intermetallic IrCuAl₆ (P-6m2, #187) (at 2.5 GPa) was studied in RPBE, where its density of electronic states g(E) within roughly 0.2 eV on either side of the Fermi level equals 0.336 states/eV per atom.